CuFeF6 [R-3] | r2SCAN+U | u_rms,∥c(Cu, 298 K) 0.069 angstrom | square root of the mean-square displacement (MSD) of Cu along an axis normal to c at 298 K 0.073 angstrom | u_rms,∥c(Fe, 298 K) 0.071 angstrom | square root of the mean-square displacement (MSD) of Fe along an axis normal to c at 298 K 0.076 angstrom | u_rms,∥c(F, 298 K) 0.106 angstrom | square root of the mean-square displacement (MSD) of F along an axis normal to c at 298 K 0.103 angstrom
ordered CdTe0.8S0.2 [R3m] | r2SCAN with spin–orbit coupling (remark: The undoped crystal's own electrons and holes change the coefficient by 10 μV/K or more up to 10¹⁸ per cm³ at 600 K and up to 10¹⁹ at 900 K, and the second set's often at heavier doping and lower temperature too. Those values hang on the gap, and on giving electrons and holes the same relaxation time. r2SCAN usually makes a gap too narrow. HSE06 gives these bands a gap of 0.84 eV) | intrinsic σ/τ at 300 K 6.8e-05 ×10¹⁸ per Ω m s | intrinsic σ/τ at 600 K 0.019 ×10¹⁸ per Ω m s | intrinsic σ/τ at 900 K 0.16 ×10¹⁸ per Ω m s
Y2CuB4O10 [P21/c] | DFT-r2SCAN | magnetic moment per atom 0.06 μB/atom
Tb2CuGe4O12 [P-1], at 600 K | DFT-r2SCAN | median mean free path of heat carriers 13 nm | median speed of heat-carrying phonons 2.6 km/s | median relaxation time τ of the heat carriers 4.5 ps
AgInTe2 [Pna21], holes | r2SCAN with spin–orbit coupling (remark: The undoped crystal's own electrons and holes change the coefficient by 10 μV/K or more up to 10¹⁸ per cm³ at 600 K and up to 10¹⁹ at 900 K, and the second set's often at heavier doping and lower temperature too. Those values, of which some even have their sign reversed, hang on the gap, and on giving electrons and holes the same relaxation time. r2SCAN usually makes a gap too narrow. HSE06 gives these bands a gap of 0.85 eV) | thermoelectric power (TEP) at 300 K with doping of 1e+18 per cubic centimetre 420 μV/K | thermoelectric power (TEP) at 300 K with doping of 1e+19 per cubic centimetre 241 μV/K | thermoelectric power (TEP) at 300 K with doping of 1e+20 per cubic centimetre 107 μV/K | thermoelectric power (TEP) at 300 K with doping of 1e+21 per cubic centimetre 24 μV/K
Zn3CoAl8O16 [P-4m2] | r2SCAN+U | vibrational free energy at 50 K 84 meV atom⁻¹ | vibrational free energy at 100 K 84 meV atom⁻¹ | vibrational free energy at 200 K 79 meV atom⁻¹ | vibrational free energy at 298 K 69 meV atom⁻¹ | vibrational free energy at 600 K 5 meV atom⁻¹ | vibrational free energy at 1000 K -133 meV atom⁻¹
NaMnCl3 [R-3], temp. 300 K | r2SCAN+U | median mean free path of heat carriers 11 nm | median speed of heat-carrying phonons 2.0 km/s | median relaxation time τ of the heat carriers 4.8 ps
CaMg2As2 [P-3m1] | r2SCAN with spin–orbit coupling | conductivity-to-relaxation-time ratio (undoped, a direction, 900 K) 0.00053 ×10¹⁸ per Ω m s | conductivity-to-relaxation-time ratio (undoped, c direction, 900 K) 0.00033 ×10¹⁸ per Ω m s